Calculated properties

Compound & Space group & Case & Functional & Remark & ²⁷Al isotropic hyperfine coupling constant [MHz] & Axial hyperfine coupling constant b of ²⁷Al with A∥ = a + 2b [MHz] \\
\hline
alpha-Al2O3 & R-3c & Cl on O's site next to a vacancy of Al, charge -1, spin 1/2, about C1 symmetry, nucleus: Al with 6 O at 1.76 to 2.08 Å, 1.95 Å from the atom with the most spin & DD-PBE0 on HSE06 geometries & the isotropic part lacks core polarization & -15.9 & 1.15 \\